Computed values

Calculations on neutral copper at an interstitial site (Cuᵢ) in Ge₇C [P-43m] (supercell size: 32 atoms) with r2SCAN (remark: doubtful) yield a mean density of states in a window of roughly ±0.4 eV centred on EF of 0.153 states/eV per atom.